## oxygen vacancy near the a-ZrO$_{2}$/a-Al$_{2}$O$_{3}$ interface, site in the amorphous Al$_{2}$O$_{3}$ film, 5.2 Å off interface 2, CN = 3 (Al), electron chemical potential at the a-ZrO$_{2}$ VBM, with respect to O$_{2}$ molecules
HSE06 results
remark: one site in one model; a lower structure may be missing; not checked against measurements
defect formation energy E$_{f}$ for q = +2: -1.52 eV

## diamond cubic Si, H–N complex ($\mathrm{H_{i}}$–$\mathrm{N_{Si}}$), charge 0, atom: Si with 1 H at 1.47 Å and 3 Si at 2.32 to 2.33 Å, 1.5 Å from the defect
r²SCAN ΔSCF results
remark: such values missed their lab check; one k-point can split like atoms by about 0.3 eV; the frozen core may make Si's shifts 10 to 20% too large; it gave Si-H's shift the wrong sign; r2SCAN's shift here is over 100% off that measured for like bonds
Si 2p XPS chemical shift relative to the defect-free host: -0.31 eV

## amorphous multicomponent oxide with In, Ga and Zn cations in a mole ratio of 4:2:3, Ga atom (bonded to 4 O; 3.98 Å from the defect) at interstitial H (charge +1; as a hydroxyl; nearest metals Zn at 2.5 Å, Zn at 2.5 Å, In at 2.5 Å, Ga at 2.8 Å and Ga at 2.8 Å)
r2SCAN results
remark: not checked against measurements; a learned potential made the glass; without the cell's charged background, about 0.2 eV higher per unit of positive charge; with the core hole its sign may differ
initial-state Ga 1s core-level binding energy shift relative to the Ga average in the defect-free film: 0.07 eV
Ga 1s binding energy shift in the initial-state approximation, relative to the same atom without the defect: -0.08 eV

## corundum (Al$_{2}$O$_{3}$), W substitutional on Al ($\mathrm{W_{Al}}$), q = +3, without phonon-carrier scattering, orientational average
HSE06 (partly with r²SCAN force constants) + T-matrix and Boltzmann transport results
remark: the same calculation in r2SCAN missed its lab check on dopants that give free carriers; the defect's scattering is probably a little low
lattice thermal conductivity (LTC) with 1 × 10^17 defects/cm^3 at T = 300 K: 37.3 W/m·K
lattice component of the thermal conductivity at 300 K with 1 × 10¹⁸ defects per cm³: 36.9 W/m·K
phonon contribution to the thermal conductivity at 300 K with 1 × 10¹⁹ defects per cm³: 33.8 W/m·K
lattice thermal conductivity at 300 K for a defect concentration of 1 × 10²⁰ cm⁻³: 22.6 W/m·K
κ$_{lat}$(300 K) at a defect concentration of 1×10²¹ cm⁻³: 8.78 W/m·K

## the reaction CHCHCHCHCHC* → CHCHCCHCHC* + H* on Co(0001)
harmonic transition-state theory on optB88-vdW//rev-vdW-DF2 results
remark: the same calculation in rev-vdW-DF2 missed its lab check on barriers
log10 k$_{f}$(200 °C) in s⁻¹: 6.9
log10 k$_{f}$(300 °C) in s⁻¹: 8.1
log10 k$_{f}$(400 °C) in s⁻¹: 9.0
log10 k$_{b}$ (s⁻¹ per site, unit coverages) at 300 °C: 7.9

## Pca2_1 Hf$_{0.5}$Zr$_{0.5}$O$_{2}$ (111) slab in vacuum (3 cation layers), spontaneous polarization along c, Hf/Zr/Hf/Zr plane sequence, top and bottom surfaces each with 4 H$_{2}$O added per 45 Å²
HSE06 on r²SCAN+rVV10 geometries results
remark: not checked against measurements; some molecules are loosely bound and turn easily; sensitive to the arrangement of H; the k-mesh can miss a band edge
surface ionization energy at the positive end of the polarization: 5.95 eV
ionization energy of the negative polar surface: 8.43 eV
electron affinity of the positive polar surface: 0.94 eV
electron affinity of the negative polar surface: 3.42 eV
theoretical bandgap (counting any surface states): 5.0 eV

## gas-phase ion-pair formation e⁻ + SeMeBr → SeBr⁻ + CH3⁺ + e⁻
CCSD(T)//ωB97X-D3(BJ) results
remark: not checked against measurements
thermodynamic energy threshold E$_{thr}$ at 0 K: 9.89 eV

## amorphous SiO$_{2}$ surface model (OH coverage = 4.1 nm⁻²), band of the Mo-Cl stretch of Cl bonded to Mo (mixed with the skeletal bend at Si bonded to four O; skeletal bend at Mo bonded to four Cl and two O; 2 modes per cell) at the reacting site before the step O-H* + O-MoCl4* → (O)2MoCl3* + HCl (earlier: MoCl5 binds at O-H and loses Cl as HCl), A$_{cell}$ = 1.5 nm²
rev-vdW-DF2 results
remark: one small patch, and a learned potential made the glass
average bond length for the stretching mode: 2.248 Å